Relaxed structures from a DFT study of an O vacancy near the interface of HfO2 on GaN(0001)

They can include metastable forms and reference structures, such as a clean host or a free molecule. Learned potentials proposed many of the starting structures, and made any amorphous part.

A reaction's end (Ga75H5Hf36N75O72, charge +1), relaxed in r2SCAN:
263
Lattice="11.4785 0 0 -0.4415 11.47 0 0.3635 -0.1144 23.3649" pbc="T T T"
N 10.273 7.893 0.044
N 6.743 0.432 0.079
N 0.632 1.674 0.115
N 8.951 2.655 0.051
N 5.778 3.401 0.092
N 11.01 4.793 0.119
N 4.926 6.38 0.122
N 1.841 7.042 0.084
N 1.015 10.281 0.094
N 2.602 3.972 0.206
N 8.047 5.644 0.239
N 7.024 8.634 0.156
N 4.181 9.345 0.162
N 3.689 0.991 0.342
N 9.357 10.972 0.296
Ga 0.572 8.452 0.683
Ga 8.839 9.108 0.684
Ga 2.829 10.602 0.747
Ga 8.506 0.881 0.776
Ga 10.746 2.971 0.781
Ga 7.545 3.815 0.799
Ga 4.389 4.594 0.77
Ga 1.301 5.3 0.819
Ga 9.86 6.152 0.831
Ga 5.861 10.067 0.808
Ga 5.414 1.639 0.872
Ga 6.66 6.879 0.942
Ga 3.563 7.608 0.854
Ga -0.308 11.449 0.946
Ga 2.293 2.206 0.966
N 8.497 0.792 2.736
N 4.474 4.593 2.749
N 0.536 8.416 2.686
N 8.911 9.161 2.691
N 2.761 10.685 2.739
N 5.405 1.558 2.799
N 10.706 3.033 2.758
N 7.599 3.838 2.756
N 1.384 5.344 2.771
N 9.8 6.128 2.773
N 6.695 6.877 2.842
N 3.601 7.635 2.79
N 5.854 9.989 2.769
N -0.345 11.454 2.843
N 2.299 2.265 2.872
Ga 6.742 0.285 3.418
Ga 3.647 0.984 3.428
Ga 8.933 2.56 3.409
Ga 5.825 3.348 3.414
Ga 2.724 4.082 3.425
Ga 11.108 4.828 3.416
Ga 8.046 5.612 3.437
Ga 4.917 6.36 3.434
Ga 1.824 7.134 3.401
Ga 10.248 7.923 3.378
Ga 7.163 8.688 3.404
Ga 4.087 9.43 3.391
Ga 1.006 10.167 3.406
Ga 9.34 10.937 3.392
Ga 0.52 1.775 3.471
N 10.243 7.904 5.347
N 4.081 9.419 5.35
N 6.738 0.255 5.362
N 3.641 1.004 5.371
N 0.523 1.783 5.406
N 8.934 2.549 5.371
N 5.842 3.323 5.362
N 2.738 4.082 5.38
N 11.118 4.836 5.377
N 8.044 5.61 5.384
N 4.945 6.37 5.38
N 1.843 7.132 5.361
N 7.165 8.665 5.362
N 0.981 10.181 5.365
N 9.358 10.946 5.35
Ga 11.563 -0.014 6.001
Ga 8.497 0.758 6.015
Ga 5.414 1.526 5.988
Ga 2.306 2.281 5.992
Ga 10.688 3.063 6.05
Ga 7.61 3.823 6.013
Ga 4.514 4.586 6.006
Ga 1.404 5.35 6.015
Ga 9.808 6.125 6.023
Ga 6.714 6.888 6.018
Ga 3.614 7.644 5.999
Ga 0.52 8.4 6.012
Ga 8.924 9.171 6.022
Ga 5.843 9.939 6
Ga 2.755 10.686 5.993
N 5.43 1.511 7.93
N 2.312 2.276 7.938
N 2.753 10.688 7.938
N 11.565 0.003 7.957
N 8.505 0.747 7.969
N 10.702 3.065 8.022
N 7.626 3.815 7.964
N 4.535 4.576 7.952
N 1.409 5.344 7.982
N 9.803 6.117 7.99
N 6.715 6.883 7.982
N 3.613 7.636 7.959
N 0.51 8.392 7.972
N 8.926 9.174 7.983
N 5.842 9.929 7.952
Ga 3.662 1.011 8.54
Ga 2.765 4.058 8.543
Ga 0.973 10.193 8.547
Ga 6.74 0.231 8.605
Ga 0.562 1.771 8.614
Ga 8.925 2.523 8.617
Ga 5.862 3.286 8.573
Ga 8.036 5.601 8.626
Ga 4.941 6.367 8.599
Ga 1.849 7.134 8.602
Ga 7.161 8.674 8.638
Ga 4.081 9.42 8.587
Ga 9.378 10.948 8.649
Ga 11.121 4.864 8.66
Ga 10.22 7.894 8.66
N 3.695 1.012 10.468
N 5.887 3.263 10.513
N 2.804 4.043 10.479
N 4.068 9.421 10.542
N 0.971 10.197 10.477
N 6.763 0.214 10.556
N 0.596 1.785 10.606
N 8.932 2.507 10.584
N 8.013 5.589 10.589
N 4.912 6.363 10.568
N 1.828 7.126 10.586
N 10.204 7.89 10.63
N 7.149 8.684 10.591
N 9.4 10.952 10.614
N 11.13 4.879 10.676
Ga 2.421 2.275 11.124
Ga 10.696 3.056 11.131
Ga 4.566 4.533 11.114
Ga 1.501 5.285 11.12
Ga 0.495 8.455 11.109
Ga 2.739 10.717 11.059
Ga 11.613 -0.028 11.216
Ga 8.496 0.712 11.241
Ga 5.45 1.49 11.183
Ga 7.615 3.787 11.178
Ga 6.696 6.907 11.156
Ga 3.594 7.665 11.182
Ga 5.808 9.948 11.256
Ga 9.728 6.138 11.364
Ga 8.9 9.182 11.358
O 2.519 10.991 12.846
O 4.848 4.198 12.941
O 2.118 5.263 12.924
H 8.839 9.284 12.912
O 5.459 1.22 12.99
O 2.589 2.376 13.013
O 10.614 2.884 12.989
O 6.402 6.917 13.001
O 0.636 8.621 12.982
O 0.376 0.021 13.082
O 7.675 3.728 13.092
O 3.395 7.873 13.067
O 5.668 9.924 13.118
O 8.409 0.709 13.161
O 9.237 6.218 13.152
Hf 0.706 1.868 13.89
Hf 1.547 7.038 13.866
Hf 3.967 0.729 14.129
Hf 6.42 5.121 14.08
Hf 8.928 2.506 14.201
Hf 5.126 8.044 14.183
Hf 3.346 4.309 14.292
Hf 1.207 10.174 14.326
O 4.681 6.017 14.613
O 11.442 5.952 14.565
Hf 6.892 11.09 14.568
O 6.797 9.003 15.005
O 1.956 0.808 15.133
O 1.456 3.366 15.126
Hf 9.441 6.182 15.086
O 3.08 10.343 15.127
O 10.576 1.591 15.205
O 4.061 2.465 15.404
O 2.396 5.883 15.408
O 7.624 1.646 15.52
O 1.371 8.269 15.465
O 5.558 0.228 15.559
O 9.233 4.055 15.602
O 7.426 6.248 15.6
O 6.049 4.051 15.764
O -0.152 10.252 15.819
O 8.485 10.724 15.949
O 4.285 8.28 16.13
Hf 0.668 4.923 16.206
O 9.701 7.969 16.183
Hf 10.608 0.228 16.69
Hf 5.917 2.121 16.651
H 10.435 5.746 16.691
Hf 7.799 8.789 16.701
Hf 4.157 10.267 16.849
Hf 2.524 2.1 16.851
Hf 2.948 7.04 17.026
Hf -0.005 8.624 17.14
O 6.176 9.956 17.246
O 2.378 4.173 17.26
O 4.52 5.737 17.334
Hf 6.505 5.364 17.422
O 0.832 6.573 17.502
O 3.503 0.404 17.629
O 0.804 1.407 17.584
Hf 9.097 3.436 17.641
O 7.154 3.333 17.793
O 11.217 3.965 17.754
O 2.157 8.905 17.826
O 7.039 7.313 18.003
O 9.765 1.56 18.079
O 4.247 2.664 18.18
O 10.716 10.267 18.206
O 6.107 0.826 18.33
O 8.718 5.416 18.307
O 8.262 9.568 18.637
Hf 3.621 4.542 18.861
Hf 10.762 5.699 18.942
O 4.413 9.98 18.94
O 10.462 7.688 18.974
O 2.952 6.636 19.117
Hf 6.448 10.481 19.193
Hf 11.536 2.366 19.265
O 5.66 4.82 19.346
Hf 4.383 0.907 19.556
O 1.89 3.278 19.562
O 9.946 3.672 19.688
Hf 2.889 8.934 19.699
Hf 8.036 7.378 19.803
Hf 9.674 10.48 19.926
O 11.445 0.638 20.337
O 2.399 10.772 20.299
O 8.397 0.156 20.418
O 6.519 8.773 20.39
O 0.588 5.848 20.628
O 5.478 2.416 20.748
O 5.788 -0.036 20.792
O 9.584 6.056 20.86
O 1.402 8.208 20.886
O 9.082 8.71 20.932
O 3.482 4.706 21.014
O 3.974 7.828 21.11
O 2.874 1.503 21.214
O 7.86 3.415 21.249
Hf 6.083 4.309 21.226
O 6.869 6.344 21.166
O 11.129 9.87 21.239
Hf 2.435 6.493 21.312
Hf 10.889 7.788 21.261
O 11.561 3.017 21.356
Hf 7.103 1.289 21.499
Hf 2.059 3.207 21.641
Hf 1.019 11.341 21.582
Hf 9.868 4.033 21.697
Hf 5.766 7.96 22.029
H 8.245 5.801 22.627
H 9.806 10.87 22.647
H 4.019 0.994 22.693

A reaction's end (Ga75H5Hf36N75O72, charge +1), relaxed in r2SCAN:
263
Lattice="11.4785 0 0 -0.4415 11.47 0 0.3635 -0.1144 23.3649" pbc="T T T"
N 10.262 7.89 0.046
N 6.715 0.441 0.066
N 0.597 1.683 0.142
N 8.918 2.641 0.091
N 5.739 3.43 0.091
N 4.885 6.417 0.122
N 0.997 10.293 0.079
N 2.556 4.032 0.175
N 10.964 4.754 0.178
N 8.01 5.652 0.244
N 1.849 7.069 0.194
N 7.017 8.653 0.177
N 4.169 9.371 0.178
N 3.653 1.024 0.317
N 9.339 10.972 0.287
Ga 0.551 8.468 0.692
Ga 8.838 9.108 0.687
Ga 2.804 10.63 0.736
Ga 8.478 0.876 0.78
Ga 5.383 1.663 0.848
Ga 10.708 2.957 0.826
Ga 7.511 3.819 0.795
Ga 4.353 4.615 0.759
Ga 1.241 5.309 0.847
Ga 9.829 6.144 0.823
Ga 5.845 10.093 0.822
Ga 2.258 2.249 0.929
Ga 6.641 6.885 0.946
Ga 3.565 7.654 0.914
Ga -0.323 11.456 0.936
N 8.468 0.792 2.741
N 4.442 4.612 2.746
N 0.51 8.431 2.698
N 8.889 9.169 2.696
N 2.735 10.701 2.734
N 0.071 -0.011 2.841
N 5.378 1.569 2.783
N 10.673 3.032 2.795
N 7.568 3.847 2.76
N 1.349 5.354 2.798
N 9.771 6.137 2.778
N 6.668 6.887 2.845
N 3.584 7.657 2.833
N 5.83 10.002 2.779
N 2.273 2.287 2.851
Ga 6.712 0.3 3.417
Ga 3.616 1.005 3.41
Ga 8.898 2.563 3.412
Ga 5.792 3.361 3.402
Ga 2.694 4.095 3.423
Ga 11.073 4.833 3.424
Ga 8.019 5.619 3.436
Ga 4.893 6.37 3.444
Ga 1.795 7.146 3.405
Ga 10.223 7.93 3.379
Ga 7.141 8.699 3.402
Ga 4.062 9.456 3.403
Ga 0.981 10.18 3.405
Ga 9.318 10.944 3.392
Ga 0.501 1.779 3.466
N 6.708 0.265 5.364
N 3.611 1.014 5.361
N 0.498 1.786 5.406
N 8.901 2.552 5.376
N 5.81 3.332 5.356
N 2.709 4.09 5.379
N 11.087 4.842 5.388
N 8.014 5.618 5.386
N 4.918 6.381 5.387
N 1.816 7.141 5.369
N 10.216 7.912 5.353
N 7.138 8.675 5.362
N 4.054 9.434 5.36
N 0.955 10.189 5.367
N 9.331 10.953 5.354
Ga 11.537 -0.009 5.999
Ga 8.469 0.763 6.012
Ga 5.382 1.535 5.977
Ga 2.278 2.289 5.983
Ga 10.659 3.065 6.041
Ga 7.579 3.829 6.003
Ga 4.483 4.596 5.998
Ga 1.376 5.358 6.01
Ga 9.779 6.134 6.019
Ga 6.687 6.899 6.015
Ga 3.586 7.656 5.998
Ga 0.494 8.41 6.011
Ga 8.896 9.18 6.021
Ga 5.817 9.948 5.999
Ga 2.725 10.698 5.992
N 5.397 1.516 7.922
N 2.281 2.282 7.93
N 4.501 4.587 7.944
N 2.722 10.693 7.941
N 11.536 0.002 7.958
N 8.474 0.749 7.971
N 10.672 3.063 8.021
N 7.596 3.821 7.958
N 1.382 5.349 7.981
N 9.776 6.125 7.987
N 6.685 6.895 7.98
N 3.585 7.646 7.962
N 0.485 8.4 7.972
N 8.895 9.182 7.986
N 5.813 9.934 7.952
Ga 3.627 1.018 8.529
Ga 5.825 3.296 8.548
Ga 2.735 4.061 8.536
Ga 6.706 0.235 8.595
Ga 0.535 1.768 8.604
Ga 8.893 2.525 8.604
Ga 11.093 4.865 8.639
Ga 8.005 5.612 8.603
Ga 4.912 6.375 8.593
Ga 1.821 7.14 8.596
Ga 10.195 7.905 8.649
Ga 7.132 8.683 8.642
Ga 4.055 9.428 8.588
Ga 0.944 10.197 8.553
Ga 9.351 10.952 8.651
N 6.721 0.218 10.548
N 3.654 1.018 10.455
N 5.843 3.278 10.483
N 2.774 4.04 10.474
N 4.045 9.428 10.548
N 0.943 10.198 10.489
N 0.568 1.774 10.595
N 8.896 2.504 10.587
N 7.982 5.601 10.563
N 4.885 6.369 10.564
N 1.801 7.125 10.583
N 10.183 7.901 10.617
N 7.119 8.694 10.6
N 9.371 10.957 10.625
N 11.101 4.871 10.66
Ga 5.408 1.509 11.141
Ga 2.383 2.274 11.123
Ga 10.676 3.045 11.092
Ga 7.568 3.803 11.121
Ga 4.532 4.543 11.108
Ga 1.47 5.283 11.101
Ga 0.472 8.453 11.115
Ga 2.714 10.724 11.055
Ga 11.586 -0.031 11.237
Ga 8.449 0.701 11.224
Ga 6.668 6.912 11.154
Ga 3.568 7.668 11.173
Ga 9.705 6.142 11.308
Ga 5.779 9.958 11.276
Ga 8.876 9.18 11.36
O 2.522 11.003 12.846
O 5.393 1.312 12.943
O 4.811 4.225 12.941
O 2.072 5.231 12.909
H 8.83 9.285 12.914
O 2.534 2.363 13.023
O 10.603 2.821 12.959
O 7.6 3.736 13.031
O 6.387 6.915 13
O 0.632 8.598 12.993
O 0.358 0.002 13.113
O 9.239 6.247 13.092
O 3.376 7.867 13.061
O 5.653 9.957 13.147
O 8.321 0.686 13.18
Hf 0.68 1.837 13.945
Hf 1.538 6.998 13.86
Hf 8.885 2.514 14.018
Hf 3.971 0.776 14.115
Hf 6.377 5.131 14.089
Hf 5.096 8.047 14.185
Hf 3.295 4.276 14.286
Hf 1.279 10.13 14.323
O 4.673 6.043 14.632
O 11.427 5.95 14.622
Hf 6.922 11.011 14.648
Hf 9.425 6.187 15.011
O 6.824 8.95 14.96
O 1.436 3.341 15.129
O 3.157 10.384 15.122
O 1.923 0.767 15.16
O 10.496 1.669 15.313
O 4.011 2.486 15.416
O 9.211 4.093 15.354
O 2.387 5.811 15.388
O 5.62 0.371 15.53
O 1.505 8.22 15.452
O 7.439 6.27 15.613
O 7.828 1.754 15.696
O 6.059 4.046 15.772
O -0.091 10.108 15.793
O 8.57 10.652 15.875
O 4.31 8.319 16.143
Hf 0.623 4.868 16.241
O 9.689 7.923 16.196
Hf 10.728 0.081 16.641
Hf 5.878 2.172 16.729
Hf 7.802 8.712 16.667
H 10.271 5.704 16.768
Hf 4.223 10.328 16.847
Hf 2.511 2.089 16.894
Hf 2.965 7.028 16.973
Hf 9.08 2.843 17.072
O 6.268 10.113 17.105
Hf 0.04 8.503 17.181
O 2.303 4.141 17.288
O 4.512 5.682 17.28
Hf 6.53 5.385 17.43
O 0.824 6.497 17.423
O 0.781 1.35 17.555
O 10.959 3.764 17.571
O 3.502 0.399 17.681
O 7.327 3.356 17.751
O 2.065 8.83 17.856
O 6.812 7.427 17.955
O 9.738 1.246 18.085
O 4.274 2.694 18.142
O 10.713 10.152 18.176
O 6.073 0.821 18.324
O 8.464 5.732 18.53
O 8.243 9.483 18.619
Hf 10.37 5.541 18.8
O 4.455 9.782 18.838
Hf 3.623 4.591 18.851
O 10.617 7.574 19.028
O 2.999 6.607 19.066
Hf 6.427 10.477 19.141
Hf 11.471 2.333 19.232
O 5.714 4.796 19.27
O 1.825 3.208 19.497
Hf 4.325 0.943 19.645
O 9.931 3.675 19.666
Hf 7.918 7.465 19.739
Hf 2.879 8.834 19.698
Hf 9.687 10.454 19.889
O 11.46 0.573 20.257
O 8.376 0.104 20.396
O 6.509 8.844 20.424
O 2.468 10.685 20.361
O 5.756 -0.062 20.738
O 5.493 2.384 20.723
O 9.884 5.937 20.922
O 1.432 7.93 20.899
O 9.104 8.677 20.896
O 3.783 4.638 20.997
O 2.825 1.542 21.142
O 1.175 5.248 21.12
O 4.056 7.861 21.075
Hf 6.029 4.311 21.172
O 6.877 6.372 21.154
Hf 10.904 7.771 21.238
O 11.202 9.831 21.159
O 11.459 2.831 21.347
O 7.844 3.357 21.262
Hf 1.482 -0.096 21.55
Hf 7.105 1.267 21.467
Hf 2.666 6.413 21.536
Hf 1.912 3.362 21.595
Hf 9.851 3.949 21.696
Hf 5.788 8.001 22.064
H 8.218 5.789 22.626
H 9.779 10.88 22.637
H 3.971 1.035 22.668

A reaction's end (Ga75H5Hf36N75O72, charge +1), relaxed in r2SCAN:
263
Lattice="11.4785 0 0 -0.4415 11.47 0 0.3635 -0.1144 23.3649" pbc="T T T"
N 6.707 0.449 0.07
N 0.584 1.669 0.132
N 8.898 2.641 0.053
N 5.747 3.417 0.077
N 4.872 6.405 0.117
N 10.256 7.9 0.07
N 0.992 10.292 0.087
N 2.553 4.02 0.179
N 10.945 4.751 0.182
N 1.835 7.073 0.18
N 6.998 8.657 0.182
N 4.156 9.369 0.19
N 3.646 1.019 0.32
N 7.996 5.664 0.272
N 9.329 10.97 0.295
Ga 0.549 8.473 0.703
Ga 8.818 9.112 0.696
Ga 2.795 10.628 0.743
Ga 8.469 0.877 0.776
Ga 10.691 2.945 0.808
Ga 7.516 3.824 0.79
Ga 4.348 4.603 0.762
Ga 1.235 5.307 0.834
Ga 9.817 6.146 0.836
Ga 5.835 10.1 0.823
Ga 5.377 1.656 0.854
Ga 2.246 2.242 0.924
Ga 6.625 6.89 0.945
Ga 3.551 7.644 0.909
Ga -0.332 11.446 0.941
N 8.468 0.79 2.739
N 4.444 4.603 2.743
N 0.511 8.426 2.703
N 8.886 9.165 2.701
N 2.734 10.697 2.739
N 5.376 1.566 2.787
N 2.27 2.28 2.847
N 10.67 3.025 2.782
N 7.57 3.842 2.756
N 1.349 5.349 2.788
N 9.772 6.135 2.785
N 6.663 6.884 2.846
N 3.581 7.649 2.829
N 5.828 10 2.78
N -0.371 11.453 2.845
Ga 6.713 0.296 3.416
Ga 3.614 1 3.41
Ga 8.898 2.56 3.41
Ga 5.796 3.356 3.402
Ga 2.693 4.088 3.417
Ga 11.075 4.826 3.417
Ga 8.017 5.616 3.433
Ga 4.892 6.364 3.443
Ga 1.794 7.139 3.406
Ga 10.224 7.927 3.383
Ga 7.137 8.695 3.403
Ga 4.061 9.448 3.401
Ga 0.982 10.175 3.409
Ga 9.316 10.94 3.392
Ga 0.499 1.774 3.463
N 6.715 0.258 5.362
N 3.617 1.007 5.36
N 0.505 1.78 5.403
N 8.909 2.547 5.374
N 5.817 3.327 5.355
N 2.716 4.084 5.374
N 11.096 4.836 5.383
N 8.021 5.613 5.384
N 4.923 6.373 5.387
N 1.822 7.133 5.369
N 10.224 7.906 5.354
N 7.145 8.668 5.363
N 4.059 9.425 5.359
N 0.963 10.181 5.368
N 9.338 10.946 5.352
Ga 11.545 -0.016 5.993
Ga 8.477 0.757 6.007
Ga 5.389 1.529 5.973
Ga 2.287 2.284 5.98
Ga 10.668 3.06 6.038
Ga 7.587 3.825 6
Ga 4.489 4.589 5.998
Ga 1.384 5.351 6.01
Ga 9.788 6.127 6.016
Ga 6.693 6.891 6.013
Ga 3.592 7.648 5.999
Ga 0.502 8.402 6.014
Ga 8.904 9.171 6.019
Ga 5.823 9.94 5.995
Ga 2.734 10.691 5.99
N 5.412 1.508 7.916
N 2.3 2.276 7.928
N 4.513 4.58 7.944
N 5.826 9.924 7.947
N 2.738 10.683 7.938
N 11.554 -0.008 7.951
N 8.491 0.74 7.964
N 10.69 3.058 8.017
N 7.609 3.814 7.955
N 1.398 5.343 7.981
N 9.791 6.117 7.986
N 6.697 6.885 7.978
N 3.597 7.636 7.964
N 0.5 8.389 7.976
N 8.911 9.17 7.982
Ga 3.644 1.007 8.524
Ga 5.838 3.288 8.544
Ga 2.748 4.056 8.539
Ga 6.721 0.226 8.581
Ga 0.554 1.758 8.592
Ga 8.91 2.519 8.592
Ga 11.111 4.862 8.641
Ga 8.021 5.604 8.602
Ga 4.925 6.367 8.595
Ga 1.836 7.131 8.606
Ga 7.148 8.673 8.633
Ga 4.068 9.418 8.586
Ga 0.961 10.187 8.551
Ga 9.37 10.941 8.638
Ga 10.211 7.895 8.654
N 6.745 0.204 10.531
N 3.683 1.002 10.45
N 5.862 3.265 10.481
N 2.791 4.035 10.479
N 4.066 9.416 10.547
N 0.968 10.186 10.486
N 0.597 1.76 10.577
N 8.92 2.496 10.571
N 8.003 5.592 10.563
N 4.902 6.36 10.567
N 1.823 7.118 10.599
N 10.204 7.891 10.625
N 7.143 8.681 10.59
N 9.399 10.942 10.609
N 11.127 4.868 10.66
Ga 5.436 1.493 11.137
Ga 2.412 2.261 11.109
Ga 10.707 3.036 11.065
Ga 7.59 3.792 11.11
Ga 4.552 4.532 11.107
Ga 1.494 5.276 11.126
Ga 6.688 6.903 11.149
Ga 0.492 8.447 11.126
Ga 2.736 10.712 11.058
Ga 11.611 -0.04 11.225
Ga 8.477 0.689 11.187
Ga 3.591 7.661 11.188
Ga 9.725 6.13 11.326
Ga 5.805 9.944 11.253
Ga 8.896 9.172 11.355
O 5.462 1.26 12.941
O 10.662 2.801 12.919
O 4.835 4.211 12.938
O 2.112 5.245 12.941
H 8.832 9.29 12.909
O 2.562 10.973 12.854
O 2.595 2.324 12.999
O 7.623 3.716 13.014
O 6.408 6.913 12.996
O 0.659 8.611 13.006
O 0.398 -0.008 13.098
O 8.369 0.655 13.131
O 9.261 6.24 13.11
O 3.409 7.88 13.081
O 5.709 9.924 13.129
Hf 0.734 1.83 13.903
Hf 1.558 7.019 13.875
Hf 8.933 2.484 13.974
Hf 4.008 0.769 14.102
Hf 6.426 5.115 14.075
Hf 5.139 8.036 14.195
Hf 3.373 4.305 14.318
Hf 1.301 10.148 14.349
O 4.695 6.043 14.618
Hf 6.939 11.011 14.567
O 11.451 5.982 14.661
Hf 9.433 6.181 15.04
O 6.84 8.968 15.009
O 1.959 0.766 15.147
O 1.509 3.342 15.079
O 3.194 10.399 15.144
O 9.334 4.088 15.204
O 10.563 1.685 15.265
O 4.061 2.462 15.402
O 2.417 5.868 15.427
O 5.692 0.357 15.52
O 1.498 8.238 15.484
O 7.858 1.849 15.646
O 7.45 6.209 15.564
O 6.023 4.065 15.762
O -0.097 10.156 15.806
O 8.569 10.728 15.875
Hf 0.71 4.835 16.187
O 9.707 7.944 16.159
O 4.328 8.34 16.172
Hf 10.743 0.182 16.66
Hf 5.975 2.191 16.699
Hf 7.885 8.85 16.7
Hf 2.574 2.086 16.885
Hf 4.278 10.376 16.862
Hf 9.183 3.078 17.012
Hf 2.998 7.088 16.987
O 2.398 4.16 17.229
Hf -0.02 8.558 17.17
O 6.281 10.092 17.186
O 4.568 5.77 17.302
Hf 6.567 5.408 17.434
O 11.154 3.764 17.538
O 0.55 6.443 17.478
O 0.845 1.345 17.553
O 3.524 0.405 17.693
O 7.362 3.414 17.72
O 7.072 7.4 17.922
O 1.982 8.784 17.898
O 9.801 1.412 18.051
O 4.309 2.705 18.137
O 10.684 10.19 18.18
O 6.083 0.839 18.311
Hf 10.431 5.588 18.658
O 8.243 9.589 18.684
Hf 3.65 4.609 18.842
O 4.436 9.8 18.852
O 8.237 5.565 18.988
O 2.953 6.594 19.048
O 10.244 7.599 18.986
Hf 11.504 2.377 19.201
Hf 6.427 10.534 19.194
O 5.701 4.811 19.29
O 1.883 3.255 19.478
Hf 4.348 1.014 19.649
O 10.001 3.784 19.605
H 8.159 4.789 19.57
Hf 2.845 8.892 19.713
Hf 7.978 7.556 19.8
Hf 9.697 10.521 19.929
O 11.491 0.606 20.235
O 8.39 0.2 20.424
O 6.498 8.876 20.434
O 2.467 10.721 20.386
O 5.513 2.45 20.726
O 5.769 0.014 20.761
O 1.359 7.917 20.837
O 3.763 4.684 21.004
O 9.831 6.002 21.041
O 9.092 8.788 21.007
O 2.846 1.571 21.145
O 4.015 7.901 21.071
O 7.864 3.513 21.216
Hf 5.99 4.405 21.217
O 1.142 5.245 21.177
O 6.842 6.429 21.19
O 11.224 9.867 21.161
O 11.48 2.847 21.31
Hf 10.847 7.792 21.289
Hf 7.117 1.365 21.496
Hf 2.617 6.442 21.505
Hf 1.477 -0.053 21.565
Hf 1.937 3.385 21.579
Hf 9.913 4.025 21.678
Hf 5.761 8.018 22.064
H 8.236 5.785 22.646
H 9.77 10.866 22.646
H 3.975 1.027 22.671
